First-principles data

| formula | symmetry | method | remark | formation energy [eV atom⁻¹] | lab value |
|---|---|---|---|---|---|
| Mg₅PrLu₂ intermetallic | #139 | PET-OMat-S (machine-learned potential) | - | -0.1 | - |
| iron scandium nitride Fe₆Sc₂N | #123 | PET-OMat-S (machine-learned potential) | - | -0.1 | - |
| Ag₂CuIn₂ intermetallic | #12 | PET-OMat-S (machine-learned potential) | - | 0.0 | - |
| MnGa₂Al₆ intermetallic | #190 | DFT-LDA | doubtful: it includes the strain energy of another functional's geometry | 0.0 | - |
| Ca₂MgAu₂ intermetallic | #71 | PET-OMat-S (machine-learned potential) | - | -0.7 | - |
| Cd₃F₆S₂Si | #164 | DFT-LDA | doubtful: it includes the strain energy of another functional's geometry | -2.1 | - |
| NiIn5 | I4/mcm | GGA-PBEsol | - | 0.0 | - |
| rutile O₂Sn | #136 | GGA-PBEsol | - | -1.7 | formation enthalpy = -580.7 kJ/mol (tetragonal, 298 K) |
| thulium lead silicide Tm₃PbSi | #221 | GGA-PBEsol | - | -0.3 | - |
| Ag₂LaSSbTe₃ | #6 | AM05 | doubtful: it includes the strain energy of another functional's geometry | -0.5 | - |
| ordered PbSe₀.₅S₁.₅ | #26 | DFT-LDA | - | -0.4 | - |
| PtPd2Cu6 | C2/m | MACE-MPA-0 (machine-learned potential) | - | -0.1 | - |